DFT results

We ran DFT (r2SCAN) on BiSrRb (Pnma) and found that its D_calc is 4.78 g/cm3, its energy relative to the most stable decomposition products is -51 meV atom⁻¹ and its E_coh is 2.49 eV per atom.

When BeNi2Y3B6 (Cmmm) is calculated with DFT (r2SCAN), the D_calc is 5.56 g/cm3, the energy relative to the most stable decomposition products is 51 meV atom⁻¹, the E_coh is 5.76 eV per atom and the DOS at the Fermi level is 0.29 per eV per atom.